formula & space group & functional & elastic tensor component C$_{33}$ [GPa] & elastic tensor component C$_{44}$ [GPa] & elastic tensor component C$_{66}$ [GPa] & measured \\
\hline
fcc Ca & Fm$\bar{3}$m & DFT (r2SCAN) & 22.6 & 16.5 & 16.5 & C44 = 16.3 GPa (fcc, single crystal, 295 K) \\
post-perovskite CaO$_3$Pt & - & revPBE+D3 & 310 & 67.2 & 88.4 & - \\